Simulation summary

clean Mo(110), reaction SiMe3Cl → SiMe3* + Cl* (SiMe3Cl = chlorotrimethylsilane), 1.12 nm² cell
functional: RPBE//r2SCAN+rVV10
remark: not checked against measurements
adsorbed-product state energy with respect to the isolated reactants (with annealing of the surface): -0.82 eV